DFT results

Compound & Symmetry & System & Theory & Remark & ΔE_f [eV] \\
\hline
trigonal N1 Ta1 W1 & P3m1, no. 156 & neutral missing tantalum atom (V(Ta)), 27 atoms per supercell, pure elements as reference & PET-MAD-S 1.6 (machine-learned potential) & - & 1.35 \\
monoclinic Cd1 Hg2 S3 & C2, no. 5 & neutral copper interstitial (Cuᵢ), 24 atoms per supercell, pure elements as reference & optB88-vdW & doubtful: it includes the strain energy of another functional's geometry & 1.16 \\
trigonal Ge6 Pb1 Si5 & P3m1, no. 156 & neutral missing germanium atom (V(Ge)) (site 2 of 6), 36 atoms per supercell, pure elements as reference & DFT-r2SCAN & doubtful: the cell's symmetry or starting geometry may have kept it from a lower structure & -0.35 \\
Zr2Ta2AlC3 & P3m1 & neutral Al-on-Ta antisite (site 4 of 4), 48-atom cell, from the pure elements & r²SCAN+SOC & - & 2.45 \\
hexagonal C2 Ga1 Sn1 Zr4 & P6̄m2, no. 187 & neutral antisite tin on the gallium sublattice (Sn(Ga)), 32 atoms per supercell, pure elements as reference & DFT-r2SCAN & - & -0.28 \\
Cu3NbSe3Te & R3m & neutral Se vacancy, 32-atom cell, from the pure elements & DFT-HSE06 & doubtful: it includes the strain energy of another functional's geometry & 3.80 \\
Pd9CuIn2 & P4/mmm & neutral Cu-on-In antisite, 24-atom cell, from the pure elements & optB88-vdW & doubtful: it includes the strain energy of another functional's geometry & 1.14 \\
triclinic C1 N4 V1 Zr4 & P1, no. 1 & neutral missing nitrogen atom (Va(N)) (site 4 of 4), 30 atoms per supercell, pure elements as reference & PET-OMat-S (machine-learned potential) & - & 3.24 \\
LaPtBi & P63mc & neutral Pt vacancy, 54-atom cell, from the pure elements & SG4 & doubtful: it includes the strain energy of another functional's geometry & 1.05 \\
tetragonal Al4 V2 Y1 & I4/mmm, no. 139 & neutral missing vanadium atom (Va(V)), 28 atoms per supercell, pure elements as reference & DFT-r2SCAN & doubtful: the cells may be in different spin or electronic states, so their differences needn't come from the stated change & 1.61 \\
rhombohedral Mg1 O8 Pt3 & R3̄m, no. 166 & neutral copper interstitial (Cuᵢ), 48 atoms per supercell, pure elements as reference & optPBE-vdW & doubtful: it includes the strain energy of another functional's geometry & -1.25 \\
trigonal Cl6 Cr1 Cs1 V1 & P312, no. 149 & neutral lithium interstitial (Liᵢ), 27 atoms per supercell, pure elements as reference & DFT-r2SCAN & - & -1.89 \\
tetragonal Mn4 Ti3 V1 & P4/mmm, no. 123 & neutral antisite manganese on the vanadium sublattice (Mn(V)), 32 atoms per supercell, pure elements as reference & PET-OMat-S (machine-learned potential) & - & 0.59 \\
tetragonal B2 Fe1 Ta2 & P4/mbm, no. 127 & neutral antisite tantalum on the iron sublattice (Ta(Fe)), 30 atoms per supercell, pure elements as reference & DFT-PBEsol & - & 0.81 \\
orthorhombic Al2 As1 In3 Sb4 & Imm2, no. 44 & neutral missing antimony atom (V(Sb)) (site 3 of 4), 30 atoms per supercell, pure elements as reference & DFT (LDA) & doubtful: it includes the strain energy of another functional's geometry & 3.82 \\
tetragonal La3 O2 Sn1 & I4/mmm, no. 139 & neutral carbon interstitial (Cᵢ), 30 atoms per supercell, pure elements as reference & DFT-PBEsol & - & 1.56 \\